DFT results

Formula & Space group & Case & Functional & E_form [eV] \\
\hline
Pb2SeTe & #25 & V_Se^0, vs. pure elements, 32 atoms/cell & DFT (LDA) & 2.24 \\